Calculated properties

formula  symmetry  system  functional  remark  result
hydroxylated monoclinic HfO2(-111), with 2.3 terminal OH and 2.3 bridging OH per nm², after adding 3.1 HF per nm²  -  one impact of a neutral 25 eV Ar atom, incident along the normal, on a line that passes 0.31 Å from Hf 2.1 Å below the top and 1.68 Å from O 1.6 Å below the top, slab at 0 K, depths below the host's highest atom, negative above it  r2SCAN molecular dynamics  one trajectory, not a mean  kinetic energy of the slab (at 39.6 fs) 10.65 eV; kinetic energy of the slab (at 48.6 fs) 8.55 eV; kinetic energy of the slab (at 57.6 fs) 6.48 eV; kinetic energy of the slab (at 66.6 fs) 4.95 eV; kinetic energy of the slab (at 75.6 fs) 4.96 eV; kinetic energy of the slab (at 84.6 fs) 5.29 eV
indium gallium oxide (amorphous, 1 In per 5 Ga)  -  O atom (bonded to 3 Ga; 2.92 Å from the defect) at an O vacancy holding one H (charge -1; as H on metal; the missing O was bonded to 3 Ga; nearest metals Ga at 1.8 Å, Ga at 1.8 Å, Ga at 2.6 Å, Ga at 3.4 Å and Ga at 3.5 Å)  HSE06 on r2SCAN geometries  such values missed their lab check; a learned potential made the glass; metals trap two of the electrons, and in HSE06 such forms are almost never as stable as charge +1; includes a lasting rearrangement of the glass  quadrupole coupling C_Q of ¹⁷O 5.80 MHz
bixbyite indium oxide  Ia-3  Al_{In}–Zr_{In} complex, charge +1, on the In site with 6 O at 2.18 Å and the In site with 6 O at 2.13 to 2.23 Å, atom: O with 1 Al at 2.03 Å, 1 Zr at 2.08 Å and 2 In at 2.30 to 2.32 Å, 2.0 Å from the defect  PBEsol ΔSCF on r2SCAN geometries  such values missed their lab check  core-level O 1s binding-energy shift (relative to the perfect crystal) 0.37 eV
Ni2Al3 growth by thermal ALD on aluminum-terminated Ni2Al3(10-11) from nickel acetylacetonate, Ni(acac)2, then AlCl3 and finally H2  -  doses: 10 Pa for 2 s then 100 Pa for 10 s then 100 Pa for 10 s, with 5 s purges, acac: acetylacetonate  a mean-field microkinetic model on RPBE//rev-vdW-DF2 (worse than guessing on published processes)  this model missed its lab check; the precursor already loosens a ligand as it lands; the model has no sink for the precursor's carbon, so any that stays limits growth; saturation is unsure, as dense layers rebuild the surface; no growth of Ni2Al3, with solid C favoured; that may be false, as this functional puts deposition too far uphill  net Al growth per cycle (200 °C) -0.026 atoms/nm²; net Ni growth per cycle (200 °C) -0.017 atoms/nm²; net Al growth per cycle (300 °C) -0.026 atoms/nm²; net Ni growth per cycle (300 °C) -0.017 atoms/nm²; net Al growth per cycle (400 °C) -0.026 atoms/nm²; net Ni growth per cycle (400 °C) 0.00 atoms/nm²